First-principles data

ZnCd<sub>3</sub>Se<sub>4</sub> [P-43m, No. 215] by derived from r2SCAN+rVV10 and from the RPA on formation and cohesion (on r2SCAN's orbitals) => −ΔH<sub>f</sub> per unit volume (RPA) 4.59 kJ/cm³